formula & space group & case & theory & remark & result & observed \\
\hline
α-quartz silicon dioxide & - & (0001) surface, 7.3 Å thick film & PBE0@PBE & - & CBM depth below vacuum 3.97 eV & SiO2 (amorphous): electron affinity 0.9 eV (300 K, approximate) \\
tetragonal Hf$_3$Ge$_2$ & P4/mbm & neutral vacant Ge site, cell size N$_{atoms}$ = 30 & PBEsol & - & avg. 1NN radial relaxation around the defect (+ outward, − inward) -0.025 Å; displacement d$_{max}$ of the most displaced host atom 0.070 Å & - \\
trigonal ordered Ta$_{0.5}$Nb$_{0.5}$N & P3m1 & - & PBEsol & - & average DOS within approximately ±0.4 eV of the Fermi level 0.191 states/eV per atom & - \\
tetragonal CaCo$_2$P$_2$ & I4/mmm & (100) surface, 5.8 Å thick film & PBE & - & surface formation energy 1.32 J/m2 & - \\
tetragonal ordered Sc$_{0.75}$In$_{0.25}$N & P4/mmm & (110) surface, 11.4 Å thick film & r2SCAN+D3(BJ)-ATM & - & surface formation energy 1.42 J/m2 & - \\
cubic Ba$_2$AgSb & Fm-3m & (110) surface, 11.8 Å thick film & PBE+D3(BJ) & - & calculated E$_g$ (direct) 0.520 eV & - \\
wurtzite cadmium(II) selenide & P6$_3$mc & - & HSE03 & - & calculated electronic band gap 1.30 eV & band gap 1.74 eV (α, 298 K) \\
hexagonal Nb$_2$MoN$_3$ & P-6m2 & C-on-N substitution (next to 3 Mo and 3 Nb), on 1 of 12 sublattice sites & LAK & - & average DOS within approximately ±0.4 eV of the Fermi level 0.230 states/eV per atom & - \\
orthorhombic Co$_2$PtPd & Pmmm & - & PBE & without LO-TO splitting & highest Γ-point phonon frequency 216 1/cm & - \\
Pb$_3$SiC$_2$ & - & B-on-C substitution (4-fold site) in a sheet, on 1 of 8 sublattice sites & LDA & doubtful & E$_{vac}$ − E$_F$ 4.96 eV & - \\
m-hafnium dioxide & - & (010) surface, 5.2 Å thick film & PBE & - & calculated electronic band gap 1.89 eV & bulk HfO2 (monoclinic, P21/c): band gap 5.7 eV \\
Ga2AlP2As & P3m1 & (11-20) surface, 7.8 Å film & PBEsol & - & average nearest-neighbor distance ⟨d$_{NN}$⟩ 2.350 Å; slab thickness between the outermost nuclei 6.575 Å; shortest interatomic distance 2.318 Å & - \\
Hf3ZrO8 & P-4m2 & neutral Zr vacancy, 48-atom cell, from the pure elements & PET-OMat-S (machine-learned potential) & - & energy of formation 15.91 eV & - \\
monoclinic TiGe$_2$O$_6$ & C2 & - & PBE & - & mean atomic volume 16.1 Å^3/atom & - \\
cubic cobalt monoaluminide & P2$_1$3 & neutral Co-on-Al antisite defect, cell size N$_{atoms}$ = 32 & r2SCAN & - & spin polarization near the Fermi level -29.73 %; net spin magnetization integrated over the cell 12.21 μB; largest on-site spin moment 1.903 μB & - \\
Mo$_3$Se$_2$S$_4$ & - & neutral vacant Se site in a sheet, cell size N$_{atoms}$ = 36 & HSE06 & doubtful & IP 5.97 eV & - \\